Calculated properties

Compound, Space group, System, Functional, e²qQ/h of ²⁷Al [MHz], net spin within the atom's Voronoi cell [electrons]
wurtzite AlN, P63mc, "Ni dopant on an Al site (Ni(Al)), charge -2, spin 1/2, about Cs symmetry, nucleus: Al with 4 N at 1.88 to 1.89 Å, 5.06 Å from the atom with the most spin", DD-PBE0 on HSE06 geometries, -0.50, 0.001
α-Al2O3, R-3c, "Co interstitial (Co(i)), charge +2, spin 3/2, about Ci symmetry, nucleus: Al with 6 O at 1.82 to 1.99 Å and 1 Co at 2.25 Å, 2.25 Å from the atom with the most spin, mean of 2 alike", PBEsol on HSE06 geometries, -2.92, -0.008